{"formula": "YSbO4", "sg": "P-1", "xc": "DD-RSH-CAM with spin-orbit coupling", "computed band gap [eV]": 5.67}
{"formula": "Al5Dy9S21", "sg": "R3, no. 146", "xc": "DD-r²SCANH", "remark": "4f levels left out", "computed band gap [eV]": 3.75}
{"formula": "AlCuS4Zn2", "sg": "I-42m, no. 121", "xc": "HSE06", "computed band gap [eV]": 3.02}
{"formula": "NiSe3U", "sg": "Pnma, no. 62", "xc": "r²SCAN", "computed band gap [eV]": 0.00}